First-principles data

| Crystal | Method | Remark | Bond dissociation energy at 0 K [eV] |
|---|---|---|---|
| gas-phase dissociation SiMe3I → SiMe3 + I | ωB97M-V//ωB97X-D3(BJ) | not checked against measurements | 3.54 |
| gas-phase bond fission of SnH2(NH3) yielding SnH(NH3) + H | ωB97M-V//ωB97X-D3(BJ) | not checked against measurements | 2.77 |